When interstitial H (Hᵢ) in trigonal Ca₅Bi₂Mg₂TeI₆ (P3m1, trigonal) is calculated with r2SCAN+rVV10, against HSE06's band edges (remark: relaxed again to a c axis 6% shorter than its try's), the donor CTL below the CB minimum is 1.46 eV, the acceptor ionization energy is 0.42 eV, the min(ET − EV, EC − ET) for the deepest defect level is 0.42 eV and the formation energy of H_i⁺ at the VBM is 1.55 eV.
When P replacing S (PS) in triclinic (As₄S₅)(S₈)₃ (P1, triclinic) is calculated with r2SCAN+rVV10, against HSE06's band edges, the donor CTL below the CB minimum is 2.79 eV, the acceptor ionization energy is 1.98 eV, the min(ET − EV, EC − ET) for the deepest defect level is 1.15 eV, the E_peak of the acceptor emission is 1.73 eV and the defect capture barrier Eb (classical) is 3.05 eV.
When interstitial Au (Auᵢ) in Zn₂SiO₄-III (Pnma, orthorhombic) is calculated with r2SCAN, against HSE06's band edges, the donor CTL below the CB minimum is 1.01 eV, the min(ET − EV, EC − ET) for the deepest defect level is 1.01 eV and the acceptor ionization energy is 3.70 eV.
When P replacing S (PS) in tetragonal LiAgAl₂S₄ (I-4, tetragonal) is calculated with r2SCAN, against HSE06's band edges, the donor CTL below the CB minimum is 3.40 eV, the acceptor ionization energy is 1.67 eV, the min(ET − EV, EC − ET) for the deepest defect level is 1.67 eV, the E_peak of the acceptor emission is 1.86 eV and the defect capture barrier Eb (classical) is 2.31 eV.
When interstitial H (Hᵢ) in tetragonal Th₂O₂TeS (P4/nmm, tetragonal) is calculated with r2SCAN+rVV10, against HSE06's band edges, the donor CTL below the CB minimum is 0.08 eV, the acceptor ionization energy is 0.83 eV, the min(ET − EV, EC − ET) for the deepest defect level is 0.08 eV and the formation energy of H_i⁺ at the VBM is 0.97 eV.
When interstitial H in CsMg2BiTe (Pnma) is calculated with r2SCAN, against HSE06's band edges (remark: relaxed again to a volume 10% larger than its try's), the donor CTL below the CB minimum is 1.20 eV, the acceptor ionization energy is 0.39 eV, the min(ET − EV, EC − ET) for the deepest defect level is 0.39 eV and the formation energy of H_i⁺ at the VBM is 1.26 eV.
We ran r2SCAN+rVV10, against HSE06's band edges on P replacing S (PS) in triclinic As₂S₁₁ (P1, triclinic) and found that its donor CTL below the CB minimum is 2.23 eV, its acceptor ionization energy is 1.25 eV, its min(ET − EV, EC − ET) for the deepest defect level is 1.25 eV, its defect-related photoluminescence (PL) peak energy is 1.22 eV and its defect capture barrier Eb (classical) is 1.06 eV.
We ran r2SCAN, against HSE06's band edges on interstitial H (Hᵢ) in trigonal Li₇GaNb₈O₁₆ (P-3m1, trigonal) and found that its donor CTL below the CB minimum is 1.19 eV, its acceptor ionization energy is 0.75 eV and its min(ET − EV, EC − ET) for the deepest defect level is 0.75 eV.
When interstitial H in AgBeGaTe3 (Cc) is calculated with r2SCAN+rVV10, against HSE06's band edges, the donor CTL below the CB minimum is 1.05 eV, the acceptor ionization energy is 0.30 eV, the min(ET − EV, EC − ET) for the deepest defect level is 0.30 eV and the formation energy of H_i⁺ at the VBM is 1.41 eV.
We ran r2SCAN, against HSE06's band edges on interstitial Cu in SiO2 (C2/c) and found that its donor CTL below the CB minimum is 1.81 eV, its acceptor ionization energy is 5.94 eV and its min(ET − EV, EC − ET) for the deepest defect level is 1.81 eV.
We ran r2SCAN, against HSE06's band edges on Cd replacing La (CdLa) in monoclinic La₄Mg₃W₃O₁₈ (C2, monoclinic) and found that its donor CTL below the CB minimum is 2.92 eV, its Cd acceptor ionization energy is 1.26 eV and its min(ET − EV, EC − ET) for the deepest defect level is 1.26 eV.
We ran r2SCAN+rVV10, against HSE06's band edges on interstitial H (Hᵢ) in tetragonal CuBe₂AlTe₄ (I-42m, tetragonal) and found that its donor CTL below the CB minimum is 1.73 eV, its acceptor ionization energy is 0.60 eV, its min(ET − EV, EC − ET) for the deepest defect level is 0.60 eV and its formation energy of H_i⁺ at the VBM is 1.43 eV.
We ran r2SCAN, against HSE06's band edges on interstitial H (Hᵢ) in tetragonal AgCu₂TaTe₄ (P-42m, tetragonal) and found that its donor CTL below the CB minimum is 1.21 eV, its acceptor ionization energy is 0.81 eV, its min(ET − EV, EC − ET) for the deepest defect level is 0.81 eV and its formation energy of H_i⁺ at the VBM is 1.44 eV.
We ran r2SCAN, against HSE06's band edges on Co on Zn's site in ZnB2O4 (R-3) and found that its donor CTL below the CB minimum is 5.17 eV, its acceptor ionization energy is 5.78 eV and its Co defect level depth (deepest level) is 1.83 eV.
We ran r2SCAN+rVV10, against HSE06's band edges on P replacing S (PS) in orthorhombic GeS₂ (Ibam, orthorhombic) and found that its donor CTL below the CB minimum is 1.85 eV, its acceptor ionization energy is 2.06 eV, its min(ET − EV, EC − ET) for the deepest defect level is 1.18 eV, its E_peak of the acceptor emission is 1.73 eV and its defect capture barrier Eb (classical) is 2.32 eV.
When interstitial H in Zn3BeTe4 (P3m1) is calculated with r2SCAN+rVV10, against HSE06's band edges, the donor CTL below the CB minimum is 2.17 eV, the acceptor ionization energy is 0.41 eV, the min(ET − EV, EC − ET) for the deepest defect level is 0.41 eV and the formation energy of H_i⁺ at the VBM is 1.38 eV.